Crystal; Functional; Remark; Result
Hf-substitutional Co in freestanding ML 1T-HfS2; r²SCAN+rVV10; not checked against measurements; formation energy when neutral (from hcp Co and hcp Hf) 5.76 eV
Sb on W's site in free-standing monolayer 2H-WS2; rev-vdW-DF2; not checked against measurements; formation energy when neutral (from solid Sb and bcc W) 5.74 eV
Pd adatom defect in free-standing monolayer MoTe2 (2H phase); rev-vdW-DF2; not checked against measurements; formation energy when neutral (from fcc Pd) 1.49 eV
2% biaxially compressed free-standing ML 2H-WSe2 containing one W_Se defect; rev-vdW-DF2; "the same atoms are lower as another defect; not checked against measurements"; "formation energy when neutral (from bcc W and solid Se) 6.02 eV; formation energy when neutral (W-rich) 5.30 eV; formation energy when neutral (Se-rich) 7.47 eV"
NO substituting for S in freestanding monolayer 2H-MoS2; r²SCAN+rVV10; "the same atoms are lower as another defect; not checked against measurements"; formation energy when neutral (from N2 gas, O2 gas and α-S) 1.27 eV
Si on Se's site in free-standing monolayer InSe; r²SCAN+rVV10; "a lower bound, as the guest's own compounds aren't counted; not checked against measurements"; "formation energy when neutral (In-rich, with Si from diamond-structure Si) 2.10 eV; formation energy when neutral (Se-rich, with Si from diamond-structure Si) 3.30 eV"
W_Mo in free-standing monolayer 2H-MoSe2; r²SCAN+rVV10; "a lower bound, as the guest's own compounds aren't counted; not checked against measurements"; "formation energy when neutral (Mo-rich, with W from bcc W) 0.41 eV; formation energy when neutral (Se-rich, with W from bcc W) -1.64 eV"
Cr_B defect in a freestanding h-BN monolayer; hybrid DFT (HSE06); "depends on the cell's size; a hybrid suits the metal reservoir poorly; not checked against measurements"; formation energy when neutral (from bcc Cr and α-B) 4.58 eV
Au adatom on freestanding monolayer 1T-SnS2; r²SCAN+rVV10; not checked against measurements; formation energy when neutral (from fcc Au) 1.83 eV
Si on an inner site of N in free-standing monolayer MoSi2N4; hybrid DFT (HSE06); "the same atoms are lower as another defect; not checked against measurements"; formation energy when neutral (from diamond-structure Si and N2 gas) 6.67 eV